Compound & Symmetry & System & Method & Result \\
\hline
NbHfPb$_{2}$O$_{6}$ & P4/mmm & ordered, space group P4/mmm, 33% unlike pairs & HSE06 & density of states within about 0.4 eV of the Fermi level 0.306 states/eV per atom \\
orthorhombic Fe$_{2}$CoPt$_{3}$ & Cmmm, orthorhombic & - & PBEsol & density of states within about 0.4 eV of the Fermi level 0.922 states/eV per atom; spin polarisation near the Fermi level -44.78 %; largest spin moment on one atom 2.956 μB \\